Calculated properties

## RbZnAlP2 [P3m1], temperature: 300
r²SCAN results
thermal-conductivity-weighted median phonon mean free path at 300 K from r2SCAN BTE calculations: 17.7 nm

## Ba3SrB8S16 [P222]
r²SCAN results
thermal-conductivity-weighted median phonon mean free path at 300 K from r2SCAN BTE calculations: 23.9 nm
isotopically pure average lattice thermal conductivity at 300 K (r2SCAN, BTE): 6.95 W/(m K)
4ph scattering rate Γ$_{4ph}$ normalised by the total rate for heat-carrying modes at 300 K (BTE with r2SCAN force constants): 5 %